We ran PBE0-D3(BJ)//ωB97X-D3(BJ) on the gas-phase dissociative ionization e⁻ + Hf(NMe2)3(OAc) → Hf(NMe2)2(OAc)⁺ + NMe2 + 2 e⁻ (remark: not checked against measurements) and found that its thermodynamic threshold energy at 0 K is 8.84 eV. When the ligand transfer F* + SnCl4 → Cl* + SnFCl3, which hands Cl to a top Zr atom (originally bonded to 5 F and 3 O) on fluorinated monoclinic ZrO2(-111), with 18.0 F per nm² (1.33 nm² cell) is calculated with r2SCAN+rVV10 (remark: not checked against measurements; the ligand ends on another atom; the starting site has a lower form; the surface is metastable, as it has a lower form), the reaction energy from the strongest-bound state located to the separated products is 1.37 eV. We ran binary-encounter-Bethe (BEB) theory on G0W0 levels//ωB97X-D3(BJ) on gaseous Te(OH)2 (name: dihydroxotellurium) (remark: not checked against measurements) and found that its total electron ionization cross section at 70 eV is 9.06 Å², its total electron ionization cross section at 100 eV is 8.80 Å², its total electron ionization cross section at 200 eV is 7.01 Å², its total electron ionization cross section at 500 eV is 4.15 Å² and its total electron ionization cross section at 1000 eV is 2.52 Å². We ran r2SCAN meta-GGA on an O atom (bonded to 2 Ga and 2 Zn; 2.76 Å from the defect) at interstitial H (charge +1; as a hydroxyl; nearest metals In at 2.5 Å, Zn at 2.5 Å, Zn at 2.5 Å, Ga at 2.8 Å and Zn at 3.1 Å) in InGaZnO$_{4}$ with an amorphous structure (remark: such values missed their lab check; a learned potential made the glass) and found that its oxygen-17 quadrupolar coupling C_Q is 2.21 MHz and its asymmetry parameter η of the electric field gradient tensor is 0.66. We ran PBEsol ΔSCF on r2SCAN+rVV10 geometries on a surface Si atom (bonded to H and 3 Si; 0.8 Å below the adsorbate-free surface's top heavy atom) beside reacted Br2 (split into 2 × Br (on Si)) on H-terminated Si(111) (one H per top-layer Si atom) (surface coverage 0.87 nm⁻²) (remark: its lab check passed, but had no case like this; other products may be lower) and found that its E$_{B}$(Si 2p3/2) (adsorbate-free surface E$_{vac}$ = 0, calibrated to one experimental line) is 104.08 eV and its ΔBE(Si 2p3/2) vs. the substrate peak is -0.05 eV. We ran PBEsol ΔSCF on r2SCAN+rVV10 geometries on an O atom (bonded to H and C; donating an H bond to F) of intact adsorbed EtCOOH on HfO$_{2}$($\bar{1}$11) (monoclinic, fluorinated, F coverage 18.3 nm⁻²) (surface coverage 0.76 nm⁻²) (remark: not checked against measurements; the surface is metastable, as it has a lower form; a bond of the surface opens) and found that its core-level O 1s binding-energy shift (relative to O bonded to H and C in gaseous EtCOOH) is 0.31 eV. We ran HISS on an In dangling bond (backed by two As and one O) near the interface of Al2O3 on In-terminated InAs(001) (0.7 Å into the InAs from interface 2, the lower cation-terminated (001) face of InAs against Al2O3, total charge 0, reaction: among the atoms of In• + HF, a step that breaks In-As and F-H and forms In-O, In-H and Al-F) (remark: one path at one site in one model; a more direct path may be much lower; not checked against measurements) and found that its apparent activation energy relative to the separated neutral dangling bond and gas-phase HF is 1.19 eV. When Pd on Ti's site in rutile TiO2 (P42/mnm) (net spin 0 μB at charge 0 and 1 μB at charge -1) is calculated with DD-r2SCAN + one-dimensional multiphonon theory with HSE06 coupling (remark: depends on the cell's size; the host also self-traps holes; other routes probably dominate; such values missed their lab check badly, and real capture can be far faster), the hole-capture cross section of the -1 charge state at 300 K, direct multiphonon process is 6.2e-21 cm². When an isolated In adatom at the B-type step (triangular microfacet) on Ru(0001) is calculated with DFT (PBEsol), the minimum Ru distance at the step's foot is 2.78 Å, the net Bader charge at the bottom of the step is 0.33 e and the unsigned Hirshfeld atomic spin moment at the foot of the step is 0.00 μ_B. When the band of the bend of OH bonded to Si (mixed with the motion of the slab's own bonds; the higher in wavenumber of 2 such; one mode per cell) at the reacting site before the step O-H* + Si(nPr)Cl3 → O-Si(nPr)Cl2* + HCl on amorphous SiO$_{2}$ surface model (OH coverage = 4.1 nm⁻²) (cell area 1.5 nm²) is calculated with r2SCAN+rVV10 (remark: such values missed their lab check in r2SCAN+rVV10; one small patch, and a learned potential made the glass; less sure, as it couples to atoms that were held), the ω$_{harm}$ is 868 1/cm. When the band of the rock of CH3 bonded to N (mixed with the motion of the slab's own bonds; Al-N stretch of N bonded to Al and two C; the 4th highest in wavenumber of 4 such; one mode per cell) at the reacting site after the step SiMe3(NMe2) → SiMe3* + NMe2* on bare Al(111) (1.1 nm² cell) is calculated with r2SCAN+rVV10 (remark: not checked against measurements; the product may have lower forms), the integrated IR absorption intensity per cell, polarised along the surface normal is 0.7 km/mol. We ran PBEsol on HSE06 geometries on the Be$_{Ga}$-V$_{Ga}$ associate in beta-gallium oxide (charge -1, spin 1/2, on the Ga site with 4 O at a mean 1.84 Å and the Ga site with 6 O at a mean 2.00 Å, about C1 symmetry, nucleus: Ga with 4 O at 1.81 to 1.85 Å, 4.07 Å from the atom with the most spin) (remark: this charge is never the stable one; the ground state is unsure) and found that its ⁶⁹Ga nuclear quadrupole coupling eQV_zz/h is -19.9 MHz and its site spin magnetisation (Voronoi-cell integration) is 0.002 electrons. We ran HSE06 on r2SCAN geometries on an O atom (bonded to 1 Ga and 2 Zn; 3.88 Å from the defect) at interstitial H (charge +1; as a hydroxyl; nearest metals Zn at 2.4 Å, Zn at 2.4 Å, Zn at 2.5 Å, Zn at 2.5 Å and Zn at 2.7 Å) in amorphous Ga-Zn-O with Ga:Zn = 1:5 (remark: such values missed their lab check; a learned potential made the glass) and found that its oxygen-17 quadrupolar coupling C_Q is 6.01 MHz. When the reaction Si2H6* → 2 SiH3* on Mo(321) precovered with 5.4 Si per nm² (1.11 nm² cell) is calculated with harmonic transition-state theory on RPBE//rev-vdW-DF2 (remark: an adsorbate has partly split; it may split as it lands; the barrier may be far too high, as the top wasn't joined to the reactant; no saddle, as the path falls straight to the products; further bonds break past the saddle), the log10 k$_{fwd}$ (s⁻¹) at 200 °C is 4.2, the log10 k$_{fwd}$ (s⁻¹) at 300 °C is 5.6 and the log10 k$_{fwd}$ (s⁻¹) at 400 °C is 6.7. We ran r2SCAN meta-GGA on an O atom (bonded to 1 In and 3 Zn; 3.69 Å from the defect) at an O vacancy with one H 2.5 Å away (charge -1; as H on metal; the missing O was bonded to 2 In and 2 Zn; the metals nearest to the vacant site are In at 1.6 Å, In at 1.9 Å, In at 2.5 Å, Zn at 2.5 Å and Zn at 2.8 Å) in amorphous InGaZnO_x (In/Ga/Zn molar ratio 5/1/6) (remark: such values missed their lab check; a learned potential made the glass; it may ionize in a larger cell; metals trap two of the electrons, and in HSE06 such forms are almost never as stable as charge +1; includes a lasting rearrangement of the glass; the sign means little, as η is near 1) and found that its oxygen-17 quadrupolar coupling C_Q is -1.92 MHz and its asymmetry parameter η of the electric field gradient tensor is 0.99. When an O atom (bonded to 1 Ga and 2 Zn; 3.44 Å from the defect) at an O vacancy with one H 3.9 Å away (charge -1; as H on metal; the missing O was bonded to 4 Zn; the metals nearest to the vacant site are Zn at 1.6 Å, Zn at 1.8 Å, Zn at 1.9 Å, Zn at 2.1 Å and Zn at 2.9 Å) in amorphous Ga-Zn oxide (Ga:Zn = 1:2) is calculated with r2SCAN meta-GGA (remark: not checked against measurements; a learned potential made the glass; it may ionize in a larger cell; metals trap two of the electrons, and in HSE06 such forms are almost never as stable as charge +1; without the cell's charged background, about 0.2 eV higher per unit of positive charge; with the core hole its sign may differ), the O 1s XPS binding energy shift (initial-state approximation) referenced to the mean of all O sites in the defect-free film is -0.66 eV and the ΔE$_{B}$(O 1s, initial state) with respect to the same site in the defect-free cell is -0.19 eV. We ran HSE06 hybrid DFT on a F$_{O}$ center in cubic scandium oxide (Ia$\bar{3}$) (net magnetization 1 μB (q = 0), 0 μB (q = -1)) (remark: such energies were too low in their lab check) and found that its Franck-Condon photoionization energy for electron release from charge -1 is 1.32 eV and its vertical emission energy for recombination of a valence band hole with the defect in charge state -1 is 4.39 eV. We ran r2SCAN on r2SCAN+rVV10 geometries on a C atom (in CH3; bonded to 3 H, and to C of the surface) of reacted InMe3 (split into CH3In (on C and Si), CH3 (on Si) and CH3 (on C)) on bare 4H-SiC(11-20) (coverage 0.93 per nm²) (remark: other products may be lower) and found that its net Bader charge of the carbon atom in the ground state is -0.07 e, its Q$_{Bader}$ of C (final state, incl. core-hole charge) is -1.10 e and its Bader electron gain ΔN of the adsorbate in response to core ionization (overestimates the transferred charge) is 0.55. We ran HISS on an O vacancy with added F near the interface of monoclinic HfO2(001) on amorphous SiO2 (0.5 Å into the monoclinic HfO2 from interface 2) (remark: one site in one model; includes a wider rearrangement of the stack; not checked against measurements) and found that its passivation reaction energy (negative if exothermic) exchanging atoms with F2 molecules (Fermi level at mid-gap of monoclinic HfO2) is -5.37 eV and its passivation reaction energy (negative if exothermic) from HF, releasing 1/2 H2 (Fermi level at mid-gap of monoclinic HfO2) is -2.33 eV. When a single Ta adatom on Pt(111) under 3% of biaxial compression is calculated with r2SCAN+rVV10 (remark: not checked against measurements; the program warned about an electronic state), the lowest-barrier direction's hop activation energy is 0.066 eV. We ran rev-vdW-DF2 on the reaction Al(C2H5)2(dmap)* → Al(C2H5)(dmap)* + C2H5* on Al-terminated θ-CuAl2(001) (dmap: 1-dimethylamino-2-propoxide) and found that its length of the breaking Al-C bond in the transition state is 3.12 Å, its imaginary frequency of the transition state (magnitude, rigid slab) is 52 1/cm, its net Bader charge of the adsorbate at the transition state is -1.44 e and its ZPE correction to the forward barrier is -0.02 eV. When the antipolar Pbca phase of Hf$_{0.5}$Zr$_{0.5}$O$_{2}$ (ε$_{xx}$ = ε$_{yy}$ = -2% referred to the polar phase's (101) plane, this phase's own lowest-energy orientation, one SQS realization, Hf$_{16}$Zr$_{16}$O$_{64}$) is calculated with DFT (PBEsol) (remark: not checked against measurements), the calculated E$_{g}$ is 3.98 eV. We ran ωB97X-D3(BJ) on the product-side complex in the gas-phase protolytic ligand exchange MoCl$_{4}$F + HF → MoCl$_{3}$F$_{2}$ + HCl (doublet state) and found that its scissile Mo–Cl bond distance is 2.76 Å, its Mayer bond order of the reaction's scissile Mo–Cl bond is 0.38, its scissile H–F bond distance is 3.23 Å, its Mayer bond order of the reaction's scissile H–F bond is 0.00, its r_Mo–F (bond formed during the reaction) is 1.81 Å and its molybdenum-fluorine bond order from Mayer analysis for the bond that the reaction forms is 0.99. When a Bi$_{Hf}$ center in HfZrO$_{4}$ (HZO) (P2$_{1}$) (alloy with ordered site occupancies) is calculated with DD-RSH-CAM (remark: this method missed its lab check), the highest stable charge q is 1 e and the lowest stable charge state q is -1 e.